{"formula": "kyawthuite (BiSbO4)", "case": "Pb replacing Bi (Pb_Bi), in the growth that favours it most", "xc": "r2SCAN with HSE06 band edges", "formation energy at the VBM for charge state 0 [eV]": 1.42}
{"formula": "In6WO12", "sg": "R-3", "case": "W antisite on the In site (W_In), in the growth that favours it most", "xc": "r2SCAN with HSE06 band edges", "remark": "further charges may be stable", "formation energy at the VBM for charge state +3 [eV]": -8.49, "formation energy at the VBM for charge state +2 [eV]": -5.45}
{"formula": "CaMg3SiN4", "sg": "I41/a", "case": "Ca antisite on the Mg site (Ca_Mg), site 16f at 0.01 0.38 0.32, in the growth that favours it most", "xc": "r2SCAN with HSE06 band edges", "formation energy at the VBM for charge state +1 [eV]": 0.19, "formation energy at the VBM for charge state 0 [eV]": 0.64}
{"formula": "BaAl2Ge2O8", "sg": "C2/c", "case": "Al antisite on the Ge site (Al_Ge), site 8f at 0.14 0.07 0.89, in the growth that favours it most", "xc": "r2SCAN with HSE06 band edges", "remark": "further charges may be stable", "formation energy at the VBM for charge state 0 [eV]": 2.26, "formation energy at the VBM for charge state -1 [eV]": 3.92}
{"formula": "cuspidine-type Pr4Ga2O9", "case": "Ga antisite on the Pr site (Ga_Pr), site 4e at 0.17 0.62 0.57, in the growth that favours it most", "xc": "r2SCAN with HSE06 band edges", "formation energy at the VBM for charge state +1 [eV]": 0.93}
{"formula": "ordered ZnSe0.25S0.75", "sg": "P-43m", "case": "Mn replacing Zn (Mn_Zn), in the growth that favours it most", "xc": "r2SCAN with HSE06 band edges", "formation energy at the VBM for charge state +1 [eV]": 0.02, "formation energy at the VBM for charge state 0 [eV]": 0.15}
{"formula": "LiNbO3-type LiTaO3", "case": "C replacing O (C_O), in the growth that favours it most", "xc": "r2SCAN with HSE06 band edges", "remark": "further charges may be stable", "formation energy at the VBM for charge state +1 [eV]": 1.54}
{"formula": "scheelite-type BaMoO4", "sg": "I41/a", "case": "Pm replacing Ba (Pm_Ba), in the growth that favours it most", "xc": "r2SCAN with HSE06 band edges", "remark": "further charges may be stable", "formation energy at the VBM for charge state +1 [eV]": -3.68, "formation energy at the VBM for charge state 0 [eV]": 0.58}
{"formula": "ordered Ba0.8Sr0.2O", "sg": "I4/m", "case": "La replacing Ba (La_Ba), in the growth that favours it most", "xc": "r2SCAN with HSE06 band edges", "remark": "further charges may be stable", "formation energy at the VBM for charge state +1 [eV]": -3.35, "formation energy at the VBM for charge state 0 [eV]": 0.13}
{"formula": "trigonal YOF", "case": "F vacancy (V_F), in the growth that favours it most", "xc": "r2SCAN with HSE06 band edges", "remark": "further charges may be stable", "formation energy at the VBM for charge state 0 [eV]": 0.60}
{"formula": "Ba2OSe", "sg": "Pmn21", "case": "N replacing O (N_O), in the growth that favours it most", "xc": "r2SCAN+rVV10 with HSE06 band edges", "formation energy at the VBM for charge state 0 [eV]": 1.03}
{"formula": "NiAs-type BaO", "case": "S replacing O (S_O), in the growth that favours it most", "xc": "r2SCAN with HSE06 band edges", "formation energy at the VBM for charge state +2 [eV]": -0.39, "formation energy at the VBM for charge state 0 [eV]": 1.34}